Calculated properties

SnGe2SiO8 in Pmmm
functional: r2SCAN meta-GGA
remark: doubtful: it includes the strain energy of another functional's geometry
enthalpy of formation: -1.99 eV per atom

VCo2Ni in R-3m
functional: DFT (PBEsol)
enthalpy of formation: -0.24 eV per atom

Sb2O3 in Pccn
functional: PBEsol+D3(BJ)
remark: doubtful: it includes the strain energy of another functional's geometry
enthalpy of formation: -1.25 eV per atom
experiment: formation enthalpy -165.4 kcal/mol (I, orthorhombic, 298 K)

half-Heusler ScAuSn in F-43m
functional: SevenNet-l3i5 (machine-learned potential)
enthalpy of formation: -0.76 eV per atom

Ga6TeSe5, nanosheet
functional: DFT (PBE)
enthalpy of formation: -0.54 eV per atom

InGa2Al3As4P2 in P1
functional: r2SCAN meta-GGA
remark: doubtful: it includes the strain energy of another functional's geometry
enthalpy of formation: -0.55 eV per atom

MnRuP2 in Pmn21
functional: MACE-MPA-0 (machine-learned potential)
enthalpy of formation: -0.63 eV per atom

Sn3S5Se in Cm
functional: PET-OMat-S+D3(BJ) (machine-learned potential)
enthalpy of formation: -0.51 eV per atom

Sn2GeSeTe2 in P3m1
functional: DFT (PBEsol)
remark: doubtful: it includes the strain energy of another functional's geometry
enthalpy of formation: -0.29 eV per atom

PbSnO2 in P21/m, sheet, 1 layer
functional: rev-vdW-DF2
enthalpy of formation: -1.28 eV per atom

Cr2C in P-3m1
functional: DFT (PBEsol)
enthalpy of formation: -0.12 eV per atom

Sb2AsClBr2 in Pmn21
functional: PBE+D3(BJ)
remark: doubtful: the cell's symmetry or starting geometry may have kept it from a lower structure
enthalpy of formation: -0.45 eV per atom